DFT results

Ti–N hydrolysis step in wet etching of surface-oxidized titanium nitride by aqueous acid (H₃O⁺ on the Ti(OH)₃-NHTi(OH)₃ cluster), hydrolysis in 1 M etchant with 3 extra explicit solvent waters
functional: PBE0-D3(BJ)/SMD//B3LYP-D4
remark: this method missed its lab check; the change with temperature is unreliable; the metal has fewer neighbors than in many solids, so may react far more easily than its film; the metal may hold too few waters; ωB97M-V's barriers on metals are below measured ones; forms with a further bridge, which can be much lower, were left out
lg(k/s⁻¹) per bond from Eyring theory at 80 °C and c(etchant) = 1 mol/L: 9.0
lg(k/s⁻¹) per bond from Eyring theory at 160 °C and c(etchant) = 1 mol/L: 10.0

the aqueous cleavage of the Si-F bond of Si(OSiH3)(OH)2-F (a cluster model of fluorinated SiO2) by water, 3 further explicit waters, in pure water, associative path
functional: LC-ωPBE-D3(BJ)/SMD//B3LYP-D4
remark: this method missed its lab check; the change with temperature is unreliable
base-10 logarithm of the per-bond Eyring rate (s⁻¹) in neat water at 80 °C: 0.5
base-10 logarithm of the per-bond Eyring rate (s⁻¹) in neat water at 160 °C: 1.1

F⁻-induced Si–N scission of Si(OSiH₃)(NH₂)₂-NHSiH₃ (SiON cluster model) in water, plus 3 explicit H2O, etchant conc. 1 M, proceeding associatively
functional: ωB97M-V/C-PCM//B3LYP-D4
remark: this method missed its lab check; the change with temperature is unreliable; ωB97M-V's Si-N barriers are far below those from measured etch rates
lg(k/s⁻¹) per bond from Eyring theory at 80 °C and c(etchant) = 1 mol/L: -0.5

oxidation of the Si–Si bond in the silicon cluster model Si(SiH₃)F₂-SiH₃ by ClO⁻ in aqueous solution, stepwise oxidation mechanism, 3 additional explicit waters, etchant concentration 1 mol/L
functional: LC-ωPBE-D3(BJ)/SMD//B3LYP-D4
remark: this method missed its lab check; the change with temperature is unreliable; rough, as its top isn't a saddle
lg(k/s⁻¹) per bond from Eyring theory at 80 °C and c(etchant) = 1 mol/L: 5.0

Si(NH₂)-NH + OH⁻ reaction (aq, Si–N cleavage, corner site of the Si₄(NH)₆ cage model of silicon nitride, other corners bearing H), plus 3 explicit H2O, etchant conc. 1 M, proceeding associatively
functional: PBE0-D3(BJ)/SMD//B3LYP-D4
remark: this method missed its lab check; the change with temperature is unreliable; ωB97M-V's Si-N barriers are far below those from measured etch rates
lg(k/s⁻¹) per bond from Eyring theory at 80 °C and c(etchant) = 1 mol/L: 3.1

H₃PO₄-induced splitting of Si(OH)₃-N(CH₃)₂ (SiCN model cluster) at its Si–N bond under aqueous conditions, plus 3 explicit H2O, etchant conc. 1 M, proceeding associatively
functional: PBE0-D3(BJ)/SMD//B3LYP-D4
remark: this method missed its lab check; the change with temperature is unreliable; ωB97M-V's Si-N barriers are far below those from measured etch rates
lg(k/s⁻¹) per bond from Eyring theory at 80 °C and c(etchant) = 1 mol/L: 8.9
lg(k/s⁻¹) per bond from Eyring theory at 160 °C and c(etchant) = 1 mol/L: 9.5

Si–N bond cleavage by HF together with H₃O⁺ in the silicon nitride cluster model Si(OH)₃-NHSi(OH)₃ in aqueous solution, extra explicit H2O: 3, etchant: 1 mol/L, preassociated, mechanism: associative
functional: ωB97M-V/C-PCM//B3LYP-D4
remark: this method missed its lab check; the change with temperature is unreliable; ωB97M-V's Si-N barriers are far below those from measured etch rates
log10(k_Eyring/s⁻¹) per bond at 80 °C with 1 mol/L pre-associated etchant: 9.4

Ti(OH)₃-NH₂ + HF₂⁻ reaction in water (Ti–N cleavage, cluster model of an oxidized Ti nitride surface), 3 extra explicit H2O, [etchant] = 1 M, incoming ligand coordinates to the metal first
functional: PBE0-D3(BJ)/SMD//B3LYP-D4
remark: this method missed its lab check; the change with temperature is unreliable; the metal has fewer neighbors than in many solids, so may react far more easily than its film; the metal may hold too few waters; ωB97M-V's barriers on metals are below measured ones
lg(k/s⁻¹) per bond from Eyring theory at 80 °C and c(etchant) = 1 mol/L: 8.8

cleavage of the In–O bond by H₂O₂ (O–O bond retained) in water for the In(OH)F(H₂O)-OIn(OH)₂(H₂O) cluster model of In₂O₃, 3 extra explicit H2O, [etchant] = 1 M, incoming ligand coordinates to the metal first
functional: r2SCAN-D4/SMD//B3LYP-D4
remark: this method missed its lab check; the change with temperature is unreliable; the metal has fewer neighbors than in many solids, so may react far more easily than its film; the metal may hold too few waters; ωB97M-V's barriers on metals are below measured ones; forms with a further bridge, which can be much lower, were left out
lg(k/s⁻¹) per bond from Eyring theory at 80 °C and c(etchant) = 1 mol/L: 6.0

aqueous cleavage of the Sn-O bond of Sn(OH)3-OGa(OH)2(H2O) (a cluster model of an oxide of In, Ga, Zn or Sn, such as IGZO or ITO) by water, pure-water hydrolysis, 3 explicit water molecules added
functional: ωB97M-V/C-PCM//B3LYP-D4
remark: this method missed its lab check; the change with temperature is unreliable; the metal has fewer neighbors than in many solids, so may react far more easily than its film; the metal may hold too few waters; ωB97M-V's barriers on metals are below measured ones; forms with a further bridge, which can be much lower, were left out
base-10 logarithm of the per-bond Eyring rate (s⁻¹) in neat water at 80 °C: 6.3
base-10 logarithm of the per-bond Eyring rate (s⁻¹) in neat water at 160 °C: 7.4

the aqueous cleavage of the Ti-O bond of TiF3-OTi(OH)3 (a cluster model of TiO2) by HF, 3 further explicit waters, etchant at 1 mol/L, a path on which the metal first binds the new group
functional: PBE0-D3(BJ)/SMD//B3LYP-D4
remark: this method missed its lab check; the change with temperature is unreliable; rough, as its top isn't a saddle; the metal has fewer neighbors than in many solids, so may react far more easily than its film; the metal may hold too few waters; ωB97M-V's barriers on metals are below measured ones; forms with a further bridge, which can be much lower, were left out
lg(k/s⁻¹) per bond from Eyring theory at 80 °C and c(etchant) = 1 mol/L: 5.8

aqueous cleavage of the Si-O bond of Si(CH3)3-OSi(OH)3 (a cluster model of a silylated oxide or low-k film) by acetic acid, plus 3 explicit H2O, etchant conc. 1 M, proceeding associatively
functional: LC-ωPBE-D3(BJ)/SMD//B3LYP-D4
remark: this method missed its lab check; the change with temperature is unreliable
lg(k/s⁻¹) per bond from Eyring theory at 80 °C and c(etchant) = 1 mol/L: -6.9

breaking of the Si-N bond by F⁻(aq) in silicon nitride modeled as the cluster Si(NH₂)₃-NHSiH₃, plus 3 explicit H2O, etchant conc. 1 M, proceeding associatively
functional: LC-ωPBE-D3(BJ)/SMD//B3LYP-D4
remark: this method missed its lab check; the change with temperature is unreliable; ωB97M-V's Si-N barriers are far below those from measured etch rates
lg(k/s⁻¹) per bond from Eyring theory at 80 °C and c(etchant) = 1 mol/L: -2.7

the aqueous cleavage of the Si-N bond of Si(OH)3-NH2 (a cluster model of silicon nitride) by water (helped by acetic acid), 3 further explicit waters, etchant at 1 mol/L, associative path
functional: LC-ωPBE-D3(BJ)/SMD//B3LYP-D4
remark: this method missed its lab check; the change with temperature is unreliable; ωB97M-V's Si-N barriers are far below those from measured etch rates
lg(k/s⁻¹) per bond from Eyring theory at 80 °C and c(etchant) = 1 mol/L: 8.5

cleavage of the Si–Ge bond by aqueous F⁻ in the Si(SiH₃)₂(OH)-GeH₃ cluster model of SiGe, plus 3 explicit H2O, etchant conc. 1 M, proceeding associatively
functional: PBE0-D3(BJ)/SMD//B3LYP-D4
remark: this method missed its lab check; the change with temperature is unreliable; rough, as its top isn't a saddle; a lower path may exist; ωB97M-V's barriers for Ge and SiGe are far above those from measured etch rates
lg(k/s⁻¹) per bond from Eyring theory at 80 °C and c(etchant) = 1 mol/L: 0.9

Ga-P bond-breaking step in wet etching of GaP (modeled by the GaCl₂(H₂O)-PH₂ cluster) by liquid water, pure-water hydrolysis, 3 explicit water molecules added
functional: r2SCAN-D4/SMD//B3LYP-D4
remark: this method missed its lab check; the change with temperature is unreliable; the metal has fewer neighbors than in many solids, so may react far more easily than its film; the metal may hold too few waters; ωB97M-V's barriers on metals are below measured ones
base-10 logarithm of the per-bond Eyring rate (s⁻¹) in neat water at 80 °C: 5.9
base-10 logarithm of the per-bond Eyring rate (s⁻¹) in neat water at 160 °C: 6.0